rhombohedral yttrium oxyfluoride, Cd_Y by DD-RSH-CAM (remark: this charge state isn't settled) → dNN(Cd–F) at q = +3 2.16 Å, cadmium displacement from the lattice site in the +3 charge state 0.72 Å, dNN(Cd–F) at q = +2 2.20 Å, cadmium displacement from the lattice site in the +2 charge state 0.54 Å